Computed values

- Ta4Nb3Co6 [R-3m]: r2SCAN average Bader volume of Ta 15.5 Å^3, average Bader volume of Nb 14.4 Å^3, average Bader volume of Co 13.2 Å^3
- orthorhombic scandium hafnium nickel silicide Sc2HfNi4Si4 [#71]: r2SCAN average Bader volume of Sc 9.9 Å^3, average Bader volume of Hf 14.1 Å^3, average Bader volume of Ni 13.4 Å^3, average Bader volume of Si 16.4 Å^3